| formula | case | theory | remark | result |
|---|---|---|---|---|
| gas-phase reaction Ti(NMe2)3(OMe) → Ti(NMe2)2(OMe) + NMe2 | - | PBE0-D3(BJ) | - | d(Ti-N) to the leaving ligand in the reactant 1.897 Å; cumulative Wiberg-Mayer bond order of the leaving ligand to the remaining fragment 0.97; compliance-based force constant of the bond that breaks 307 N/m; q_Bader(LG), reactant (LG = leaving group) -0.52 e; ΔE_elec for dissociation into unrelaxed fragments 351 kJ mol⁻¹ |
| gas-phase reaction TiCp2(NH2)2 → TiCp2(NH2) + NH2 | - | PBE0-D3(BJ) | - | d(Ti-N) to the leaving ligand in the reactant 1.958 Å; cumulative Wiberg-Mayer bond order of the leaving ligand to the remaining fragment 0.95; compliance-based force constant of the bond that breaks 188 N/m; q_Bader(LG), reactant (LG = leaving group) -0.56 e; ΔE_elec for dissociation into unrelaxed fragments 291 kJ mol⁻¹ |
| the gas-phase reaction Ti(OMe)4(NCMe) → Ti(OMe)4 + MeCN | NCMe: acetonitrile | PBE0-D3(BJ) | a ligand is only loosely held | d(Ti-N) to the leaving ligand in the reactant 4.017 Å; cumulative Wiberg-Mayer bond order of the leaving ligand to the remaining fragment 0.00; q_Bader(LG), reactant (LG = leaving group) -0.01 e; ΔE_elec for dissociation into unrelaxed fragments 33 kJ mol⁻¹ |
| gas-phase reaction Ti(OMe)4(py) → Ti(OMe)4 + pyridine | py: pyridine | PBE0-D3(BJ) | - | d(Ti-N) to the leaving ligand in the reactant 2.362 Å; cumulative Wiberg-Mayer bond order of the leaving ligand to the remaining fragment 0.23; compliance-based force constant of the bond that breaks 57 N/m; q_Bader(LG), reactant (LG = leaving group) 0.06 e; ΔE_elec for dissociation into unrelaxed fragments 90 kJ mol⁻¹ |
| gas-phase reaction Ti(MeCp)(NEtMe)3 → Ti(MeCp)(NEtMe)2 + NEtMe | - | PBE0-D3(BJ) | - | d(Ti-N) to the leaving ligand in the reactant 1.935 Å; cumulative Wiberg-Mayer bond order of the leaving ligand to the remaining fragment 0.93; compliance-based force constant of the bond that breaks 264 N/m; q_Bader(LG), reactant (LG = leaving group) -0.54 e; ΔE_elec for dissociation into unrelaxed fragments 331 kJ mol⁻¹ |
| the gas-phase reaction Ti(NH2)4 → Ti(NH2)3 + NH2 | - | PBE0-D3(BJ) | - | d(Ti-N) to the leaving ligand in the reactant 1.893 Å; cumulative Wiberg-Mayer bond order of the leaving ligand to the remaining fragment 1.04; compliance-based force constant of the bond that breaks 315 N/m; q_Bader(LG), reactant (LG = leaving group) -0.55 e; ΔE_elec for dissociation into unrelaxed fragments 396 kJ mol⁻¹ |
| gas-phase reaction Ti(NMe2)4(NMe3) → Ti(NMe2)4 + NMe3 | - | PBE0-D3(BJ) | a ligand is only loosely held | d(Ti-N) to the leaving ligand in the reactant 4.472 Å; cumulative Wiberg-Mayer bond order of the leaving ligand to the remaining fragment 0.00; q_Bader(LG), reactant (LG = leaving group) 0.00 e; ΔE_elec for dissociation into unrelaxed fragments 26 kJ mol⁻¹ |
| gas-phase reaction Ti(NH2)(NMe2)3 → Ti(NMe2)3 + NH2 | - | PBE0-D3(BJ) | - | d(Ti-N) to the leaving ligand in the reactant 1.921 Å; cumulative Wiberg-Mayer bond order of the leaving ligand to the remaining fragment 0.94; compliance-based force constant of the bond that breaks 284 N/m; q_Bader(LG), reactant (LG = leaving group) -0.59 e; ΔE_elec for dissociation into unrelaxed fragments 410 kJ mol⁻¹ |
| gas-phase reaction Ti(C5Me5)(NMe2)3 → Ti(C5Me5)(NMe2)2 + NMe2 | - | PBE0-D3(BJ) | - | d(Ti-N) to the leaving ligand in the reactant 1.932 Å; cumulative Wiberg-Mayer bond order of the leaving ligand to the remaining fragment 0.91; compliance-based force constant of the bond that breaks 257 N/m; q_Bader(LG), reactant (LG = leaving group) -0.54 e; ΔE_elec for dissociation into unrelaxed fragments 316 kJ mol⁻¹ |
| gas-phase reaction Ti(NiPr2)4 → Ti(NiPr2)3 + NiPr2 | - | PBE0-D3(BJ) | - | d(Ti-N) to the leaving ligand in the reactant 1.940 Å; cumulative Wiberg-Mayer bond order of the leaving ligand to the remaining fragment 0.94; compliance-based force constant of the bond that breaks 263 N/m; q_Bader(LG), reactant (LG = leaving group) -0.54 e; ΔE_elec for dissociation into unrelaxed fragments 367 kJ mol⁻¹ |
| gas-phase reaction Ti(NEt2)(OMe)3 → Ti(OMe)3 + NEt2 | - | PBE0-D3(BJ) | - | d(Ti-N) to the leaving ligand in the reactant 1.881 Å; cumulative Wiberg-Mayer bond order of the leaving ligand to the remaining fragment 1.01; compliance-based force constant of the bond that breaks 331 N/m; q_Bader(LG), reactant (LG = leaving group) -0.47 e; ΔE_elec for dissociation into unrelaxed fragments 355 kJ mol⁻¹ |